DFT results

With r2SCAN+rVV10, we obtain for Mn2NbS6 (space group C2/m) a stiffness coefficient c11 of 39.4 GPa, a stiffness coefficient c12 of 19.9 GPa, a stiffness coefficient c13 of 43.7 GPa, a stiffness coefficient c22 of 148 GPa, a stiffness coefficient c23 of 21.7 GPa and a stiffness coefficient c33 of 68.5 GPa.
Calculations on C8H12CdN10O2 (space group Cc) with r2SCAN+rVV10 yield a stiffness coefficient c44 of 12.7 GPa, a stiffness coefficient c55 of 3.5 GPa, a stiffness coefficient c66 of 9.8 GPa, a stiffness coefficient c15 of 0.5 GPa, a stiffness coefficient c25 of 3.6 GPa and a stiffness coefficient c35 of 3.1 GPa.
With r2SCAN, we obtain for Y4PS3 (space group Cmmm) a stiffness coefficient c44 of 39.0 GPa, a stiffness coefficient c55 of 98.9 GPa and a stiffness coefficient c66 of 37.8 GPa.
With r2SCAN+rVV10, we obtain for Cs2GeTe4 (space group Pnma) a stiffness coefficient c11 of 24.7 GPa, a stiffness coefficient c12 of 9.5 GPa, a stiffness coefficient c13 of 9.7 GPa, a stiffness coefficient c22 of 45.2 GPa, a stiffness coefficient c23 of 7.1 GPa and a stiffness coefficient c33 of 32.9 GPa.
With r2SCAN+rVV10, we obtain for Cu2ZnNiTe4 (space group I-42m) a stiffness coefficient c11 of 65.9 GPa, a stiffness coefficient c12 of 56.5 GPa, a stiffness coefficient c13 of 53.8 GPa, a stiffness coefficient c33 of 63.3 GPa, a stiffness coefficient c44 of 18.9 GPa and a stiffness coefficient c66 of 15.1 GPa.
Calculations on Mg3Al2N4 (space group C2/c) with r2SCAN yield a stiffness coefficient c11 of 181 GPa, a stiffness coefficient c12 of 123 GPa, a stiffness coefficient c13 of 69.9 GPa, a stiffness coefficient c22 of 287 GPa, a stiffness coefficient c23 of 129 GPa and a stiffness coefficient c33 of 215 GPa.
Calculations on C10H6N2O4 (space group P-1) with r2SCAN+rVV10 yield a stiffness coefficient c24 of -0.9 GPa, a stiffness coefficient c25 of 0.1 GPa, a stiffness coefficient c26 of 14.6 GPa, a stiffness coefficient c34 of 0.3 GPa, a stiffness coefficient c35 of 7.0 GPa and a stiffness coefficient c36 of 1.7 GPa.
With r2SCAN+rVV10, we obtain for C7H12Ag3N3O6S (space group P-1) a stiffness coefficient c24 of -6.5 GPa, a stiffness coefficient c25 of 3.8 GPa, a stiffness coefficient c26 of 4.1 GPa, a stiffness coefficient c34 of -0.9 GPa, a stiffness coefficient c35 of 8.4 GPa and a stiffness coefficient c36 of 1.3 GPa.
With r2SCAN, we obtain for Y5Zr4Co4 (space group I4/m) a stiffness coefficient c11 of 113 GPa, a stiffness coefficient c12 of 52.8 GPa, a stiffness coefficient c13 of 47.8 GPa, a stiffness coefficient c33 of 120 GPa, a stiffness coefficient c44 of 42.8 GPa and a stiffness coefficient c66 of 32.9 GPa.
With r2SCAN+rVV10, we obtain for La3AsTe2 (space group C2/m) a stiffness coefficient c11 of 106 GPa, a stiffness coefficient c12 of 33.1 GPa, a stiffness coefficient c13 of 49.6 GPa, a stiffness coefficient c22 of 106 GPa, a stiffness coefficient c23 of 49.7 GPa and a stiffness coefficient c33 of 88.9 GPa.
Calculations on GeAsTe2 (space group Pmmm) with r2SCAN+rVV10 yield a stiffness coefficient c44 of 13.1 GPa, a stiffness coefficient c55 of 12.7 GPa and a stiffness coefficient c66 of 63.8 GPa.
With r2SCAN, we obtain for CuAl6(PO4)4(OH)8·4H2O (space group P-1) a stiffness coefficient c44 of 64.3 GPa, a stiffness coefficient c55 of 62.5 GPa, a stiffness coefficient c66 of 64.3 GPa, a stiffness coefficient c14 of 15.0 GPa, a stiffness coefficient c15 of 9.2 GPa and a stiffness coefficient c16 of 10.7 GPa.
Calculations on Ti2Rh3Pt3 (space group Pmmm) with r2SCAN yield a stiffness coefficient c11 of 406 GPa, a stiffness coefficient c12 of 186 GPa, a stiffness coefficient c13 of 190 GPa, a stiffness coefficient c22 of 403 GPa, a stiffness coefficient c23 of 188 GPa and a stiffness coefficient c33 of 406 GPa.
Calculations on Hf6MnZn5 (space group Immm) with r2SCAN yield a stiffness coefficient c44 of 91.9 GPa, a stiffness coefficient c55 of 33.4 GPa and a stiffness coefficient c66 of 85.6 GPa.
With r2SCAN+rVV10, we obtain for C7H9Cl4Hg2NO (space group P-1) a stiffness coefficient c24 of -4.5 GPa, a stiffness coefficient c25 of 0.6 GPa, a stiffness coefficient c26 of -2.3 GPa, a stiffness coefficient c34 of 2.1 GPa, a stiffness coefficient c35 of 0.2 GPa and a stiffness coefficient c36 of 1.5 GPa.
With r2SCAN, we obtain for BiOsSe (space group P21/c) a stiffness coefficient c11 of 232 GPa, a stiffness coefficient c12 of 75.4 GPa, a stiffness coefficient c13 of 72.8 GPa, a stiffness coefficient c22 of 279 GPa, a stiffness coefficient c23 of 63.1 GPa and a stiffness coefficient c33 of 244 GPa.
With r2SCAN, we obtain for Sc2ZrZn6 (space group P6/mmm) a stiffness coefficient c11 of 204 GPa, a stiffness coefficient c12 of 49.0 GPa, a stiffness coefficient c13 of 56.9 GPa, a stiffness coefficient c33 of 132 GPa and a stiffness coefficient c44 of 64.0 GPa.
With r2SCAN, we obtain for NiIr2Zn4 (space group I4/mmm) a stiffness coefficient c11 of 216 GPa, a stiffness coefficient c12 of 142 GPa, a stiffness coefficient c13 of 144 GPa, a stiffness coefficient c33 of 273 GPa, a stiffness coefficient c44 of 111 GPa and a stiffness coefficient c66 of 115 GPa.
With r2SCAN, we obtain for Ca2Ni3PdGe4 (space group P-4m2) a stiffness coefficient c11 of 160 GPa, a stiffness coefficient c12 of 47.8 GPa, a stiffness coefficient c13 of 96.7 GPa, a stiffness coefficient c33 of 155 GPa, a stiffness coefficient c44 of 53.4 GPa and a stiffness coefficient c66 of 27.4 GPa.
Calculations on C6H18I6N2Pb (space group P21/c) with r2SCAN+rVV10 yield a stiffness coefficient c11 of 20.4 GPa, a stiffness coefficient c12 of 7.1 GPa, a stiffness coefficient c13 of 12.3 GPa, a stiffness coefficient c22 of 26.2 GPa, a stiffness coefficient c23 of 13.6 GPa and a stiffness coefficient c33 of 18.4 GPa.
With r2SCAN+rVV10, we obtain for Ag2GeTeS2 (space group Imm2) a stiffness coefficient c11 of 78.0 GPa, a stiffness coefficient c12 of 39.9 GPa, a stiffness coefficient c13 of 49.8 GPa, a stiffness coefficient c22 of 80.4 GPa, a stiffness coefficient c23 of 50.3 GPa and a stiffness coefficient c33 of 69.2 GPa.
With r2SCAN, we obtain for SrMg2CrN4 (space group Pmn21) a stiffness coefficient c11 of 184 GPa, a stiffness coefficient c12 of 114 GPa, a stiffness coefficient c13 of 94.3 GPa, a stiffness coefficient c22 of 138 GPa, a stiffness coefficient c23 of 50.0 GPa and a stiffness coefficient c33 of 206 GPa.
With r2SCAN+rVV10, we obtain for C6H22N4OS3Sn (space group P-1) a stiffness coefficient c24 of 1.5 GPa, a stiffness coefficient c25 of -0.1 GPa, a stiffness coefficient c26 of 1.3 GPa, a stiffness coefficient c34 of -1.7 GPa, a stiffness coefficient c35 of -0.6 GPa and a stiffness coefficient c36 of 0.1 GPa.
Calculations on Y2Pt2In (space group P4/mbm) with r2SCAN yield a stiffness coefficient c11 of 144 GPa, a stiffness coefficient c12 of 92.2 GPa, a stiffness coefficient c13 of 85.8 GPa, a stiffness coefficient c33 of 144 GPa, a stiffness coefficient c44 of 47.8 GPa and a stiffness coefficient c66 of 45.2 GPa.
Calculations on Sr(OH)2·H2O (space group Pmc21) with r2SCAN+rVV10 yield a stiffness coefficient c11 of 124 GPa, a stiffness coefficient c12 of 38.8 GPa, a stiffness coefficient c13 of 40.6 GPa, a stiffness coefficient c22 of 74.2 GPa, a stiffness coefficient c23 of 37.1 GPa and a stiffness coefficient c33 of 66.9 GPa.
With r2SCAN, we obtain for Li6OsN4 (space group P42/nmc) a stiffness coefficient c11 of 193 GPa, a stiffness coefficient c12 of 47.2 GPa, a stiffness coefficient c13 of 40.0 GPa, a stiffness coefficient c33 of 155 GPa, a stiffness coefficient c44 of 66.1 GPa and a stiffness coefficient c66 of 61.6 GPa.
Calculations on Tl6SI4 (space group P4/mnc) with r2SCAN+rVV10 yield a stiffness coefficient c11 of 27.0 GPa, a stiffness coefficient c12 of 9.8 GPa, a stiffness coefficient c13 of 9.1 GPa, a stiffness coefficient c33 of 31.7 GPa, a stiffness coefficient c44 of 11.1 GPa and a stiffness coefficient c66 of 12.1 GPa.
With r2SCAN, we obtain for MgGe2 (space group R-3m) a stiffness coefficient c11 of 116 GPa, a stiffness coefficient c12 of 29.8 GPa, a stiffness coefficient c13 of 36.0 GPa, a stiffness coefficient c33 of 98.0 GPa, a stiffness coefficient c44 of 23.7 GPa and a stiffness coefficient c14 of -1.8 GPa.
Calculations on MgSc2Te4 (space group Fd-3m) with r2SCAN+rVV10 yield a stiffness coefficient c11 of 62.5 GPa, a stiffness coefficient c12 of 42.3 GPa and a stiffness coefficient c44 of 22.5 GPa.
With r2SCAN+rVV10, we obtain for BaAg2GeTe3Se (space group P1) a stiffness coefficient c24 of -4.5 GPa, a stiffness coefficient c25 of 4.0 GPa, a stiffness coefficient c26 of -4.8 GPa, a stiffness coefficient c34 of -7.3 GPa, a stiffness coefficient c35 of 8.9 GPa and a stiffness coefficient c36 of -1.5 GPa.
With r2SCAN, we obtain for triclinic Mg2B2O5 a stiffness coefficient c44 of 86.8 GPa, a stiffness coefficient c55 of 54.9 GPa, a stiffness coefficient c66 of 54.6 GPa, a stiffness coefficient c14 of -4.0 GPa, a stiffness coefficient c15 of 12.0 GPa and a stiffness coefficient c16 of -6.7 GPa.
Calculations on RhPtCuZn (space group F-43m) with r2SCAN yield a stiffness coefficient c11 of 236 GPa, a stiffness coefficient c12 of 191 GPa and a stiffness coefficient c44 of 118 GPa.